r2SCAN+rVV10 gives InTaOBr2Cl2 (space group No. 5) an indium 5s occupation number per atom of 1.9, a normalized first moment of the occupied In 5s projected density of states about the VBM of -2.12 eV, an indium 5p occupation number per atom of 0.6, a normalized first moment of the occupied In 5p projected density of states about the VBM of -3.09 eV, a tantalum 5d occupation number per atom of 2.7 and a normalized first moment of the occupied Ta 5d projected density of states about the VBM of -4.21 eV. r2SCAN gives CaAgAs (space group No. 194) a silver 4d occupation number per atom of 9.8, a normalized first moment of the occupied Ag 4d projected density of states about the VBM of -5.74 eV, an arsenic 4s occupation number per atom of 1.8, a normalized first moment of the occupied As 4s projected density of states about the VBM of -11.60 eV, an arsenic 4p occupation number per atom of 4.7 and a normalized first moment of the occupied As 4p projected density of states about the VBM of -3.15 eV. r2SCAN gives FePd3Sb8 (space group No. 148) an antimony 5p occupation number per atom of 3.3 and a band center ε_5p − EF of occupied Sb states of -3.01 eV. r2SCAN gives CaCuZnGe2 (space group No. 119) a germanium 4p occupation number per atom of 3.7 and a band center ε_4p − EF of occupied Ge states of -3.24 eV. r2SCAN gives SrAuZn2Sn (space group Imm2) a gold 5d occupation number per atom of 9.7, a band center ε_5d − EF of occupied Au states of -4.87 eV, a zinc 3d occupation number per atom of 10, a band center ε_3d − EF of occupied Zn states of -7.47 eV, a tin 5s occupation number per atom of 1.7 and a band center ε_5s − EF of occupied Sn states of -7.47 eV. r2SCAN+rVV10 gives CuC5NH5Cl3 (space group No. 2) a nitrogen 2p occupation number per atom of 3.2, a normalized first moment of the occupied N 2p projected density of states about the VBM of -7.28 eV, a hydrogen 1s occupation number per atom of 0.6, a normalized first moment of the occupied H 1s projected density of states about the VBM of -6.86 eV, a copper 3d occupation number per atom of 9.4 and a normalized first moment of the occupied Cu 3d projected density of states about the VBM of -1.95 eV. r2SCAN predicts that AgIn4Ga (space group I4/mcm) has a silver 4d occupation number per atom of 9.8, a band center ε_4d − EF of occupied Ag states of -5.30 eV, an indium 5s occupation number per atom of 1.3, a band center ε_5s − EF of occupied In states of -4.85 eV, an indium 5p occupation number per atom of 1.8 and a band center ε_5p − EF of occupied In states of -3.60 eV. r2SCAN+U predicts that K2Mn2CrO6 (space group No. 5) has a potassium 3p occupation number per atom of 5.9, a normalized first moment of the occupied K 3p projected density of states about the VBM of -13.65 eV, a manganese 3d occupation number per atom of 4.9, a normalized first moment of the occupied Mn 3d projected density of states about the VBM of -4.34 eV, a chromium 3d occupation number per atom of 4.1 and a normalized first moment of the occupied Cr 3d projected density of states about the VBM of -2.50 eV.